Within r2SCAN+U, Zn2NiTa2O8 (C2/c) is found to have a heat of formation of -2.45 eV atom⁻¹.
Y3Mg3CuZn2 (P-62m) was studied in r2SCAN, where its heat of formation equals -0.28 eV atom⁻¹.
Within r2SCAN+rVV10, K2HfS3 (Cmcm) is found to have a heat of formation of -1.72 eV atom⁻¹.
Within r2SCAN+rVV10, Tl3Sr2CeSe6 (C2/m) is found to have a heat of formation of -1.39 eV atom⁻¹.
Within r2SCAN, Ag4Au3Ge (Immm) is found to have a heat of formation of 0.05 eV atom⁻¹.
beta-lithium aluminum hydride was studied in r2SCAN+rVV10, where its heat of formation equals -0.20 eV atom⁻¹. In experiments on LiAlH4 (monoclinic, P21/c), the formation enthalpy is -117 kJ/mol (298.15 K).
Within r2SCAN, Th5Sc3 (P4/mmm) is found to have a heat of formation of 0.05 eV atom⁻¹.
Hf5S8 (C2/m) was studied in r2SCAN, where its heat of formation equals -1.75 eV atom⁻¹.
Within r2SCAN, Ra2LaNbO6 (C2/m) is found to have a heat of formation of -3.24 eV atom⁻¹.
Within r2SCAN+rVV10, Tl3Ho3US8 (R-3m) is found to have a heat of formation of -1.73 eV atom⁻¹.
Within r2SCAN, Ce4Y2O11 (P-4m2) is found to have a heat of formation of -3.70 eV atom⁻¹.
NiMnTaO6 (P42nm) was studied in r2SCAN+U, where its heat of formation equals -2.07 eV atom⁻¹.